At the r²SCAN level, YFeAl2 in Cmcm shows a modulus of rigidity (G) of 51 GPa and a Young's modulus (Y) of 128 GPa.